Computed values

Formula	Space group	System	Theory	Remark	Result
amorphous InGaZnO_x (In/Ga/Zn molar ratio 3/1/2)	-	O atom (bonded to 2 In and 1 Ga; to 3 In and 1 Ga without the defect; 3.12 Å from the defect) at an O vacancy (charge 0; the missing O was bonded to 2 In, 1 Ga and 1 Zn; nearest metals In at 1.5 Å, In at 1.7 Å, Ga at 2.3 Å, Zn at 2.9 Å and Ga at 3.4 Å)	r2SCAN	such values missed their lab check; a learned potential made the glass; includes a lasting rearrangement of the glass	C_Q (e²qQ/h) of ¹⁷O -3.83 MHz; asymmetry ηQ of the quadrupole coupling tensor 0.16
rupture of the silicon–oxygen bond of the low-k organosilicate model compound Si(CH₃)₃-OSiH₃ by the HF₂⁻ anion in an aqueous medium	-	3 additional explicit water molecules, 1 M etchant, associative mechanism	ωB97M-V/SMD//B3LYP-D4	this method missed its lab check	effective activation Gibbs energy at 25 °C (maximum rise above the lowest preceding minimum, reactants included) 81.7 kJ mol⁻¹; log₁₀(k_TST/s⁻¹) per bond (25 °C, [etchant] = 1 M) -1.5; decimal logarithm of the second-order Eyring rate coefficient per bond in dm³ mol⁻¹ s⁻¹ at 25 °C and infinite dilution -1.5
monoclinic HfO₂	P2₁/c	iron at the hafnium position (Fe_Hf), charge +2, spin 3, about C1 symmetry, nucleus: Hf with 7 O at 2.02 to 2.23 Å, 3.91 Å from the atom with the most spin	PBEsol on HSE06 geometries	a lower, rearranged state exists; not a gapped ground state in this method	integrated spin magnetization in the atom's Voronoi volume -0.015 electrons
Ru substituting for Si at the (110) twin boundary in MnP-type NiSi	-	one solute atom per 0.68 nm²	r2SCAN	not checked against measurements	solute binding energy at the most stable site relative to a substitutional site in bulk NiSi, negative if bound -1.20 eV
excess Mg atom dissolved in methylated organosilicate (SiCOH), one –CH3 per Si	-	+2 charge state, average over supercells	DD-PBE0 on r2SCAN geometries	not checked against measurements; the glass is a bond-switching model	effective migration barrier over 10 Å, measured from the lowest site 2.21 eV
Ca-Zr co-doped wurtzite Al₀.₇₅Sc₀.₂₅N with 8.33% Ca and 8.33% Zr on the cation sites	-	0 GPa, Al₂₈Sc₁₂Zr₄Ca₄N₄₈ quasirandom supercell, single configuration	r2SCAN+rVV10	-	average Born dynamical charge of Ca transverse to the c axis 2.17 e; mean Born effective charge of calcium parallel to the c axis 2.23 e; average Born dynamical charge of N transverse to the c axis -2.80 e; mean Born effective charge of nitrogen parallel to the c axis -2.99 e
amorphous InGaZnO4	-	Zn atom (neighbours O at 1.90, 1.93, 1.98 and 2.03 Å; nearest metal Ga at 2.99 Å; 2.45 Å from the defect) at interstitial H (charge +1; as a hydroxyl; nearest metals Ga at 2.3 Å, Zn at 2.5 Å, Zn at 2.5 Å, In at 2.6 Å and Zn at 2.7 Å)	LAK ΔSCF on r2SCAN geometries	not checked against measurements; a learned potential made the glass; without the cell's charged background, about 0.2 eV higher per unit of positive charge	Zn 2p core-level binding energy shift relative to the Zn average in the defect-free film 0.06 eV
the gas-phase oxidative addition CoCp(CO) + HI → CoHCpI(CO)	-	-	ωB97M-V//ωB97X-D3(BJ)	this method missed its lab check on activation energies	ΔH‡(298 K) relative to separated reactants on the triplet surface -6.1 kJ mol⁻¹
lone strontium adatom on suspended monolayer graphene with a subnanometre pore of one missing C6 ring, its 6 rim atoms replaced by nitrogen	-	-	rev-vdW-DF2 on r2SCAN+rVV10 geometries	the same calculation in r2SCAN+rVV10 missed its lab check	E_sheet + E_free atom − E_sheet+atom at the most stable site 7.35 eV; energy at the most stable site relative to an adatom on the pristine sheet -6.42 eV
the aqueous cleavage of the Si-O bond of Si(OSi(OH)3)2(OH)-OSi(OH)3 (a cluster model of SiO2) by water	-	3 further explicit waters, in pure water, associative path	ωB97M-V/SMD//B3LYP-D4	this method missed its lab check	effective activation Gibbs energy at 25 °C (maximum rise above the lowest preceding minimum, reactants included) 79.8 kJ mol⁻¹; per-bond log10 TST rate (rate in s⁻¹) in water alone at T = 25 °C -1.2
reaction AlCpI* → Al(Cp)* + I* on Al-terminated Al3Ta(110)	-	-	RPBE//rev-vdW-DF2	this method puts whole depositions too far uphill	ΔE of reaction with adsorbates at infinite separation 0.14 eV
gas-phase reaction Co(CO)2(NO)(py) → Co(CO)(NO)(py) + CO	-	py: pyridine	a collision-limit estimate on ωB97M-V//PBE0-D3(BJ)	not checked against measurements; the functionals disagree widely; spin-contaminated	log10(k∞,max/s⁻¹) at 200 °C 7.3; log10(k∞,max/s⁻¹) at 300 °C 9.2; log10(k∞,max/s⁻¹) at 400 °C 10.5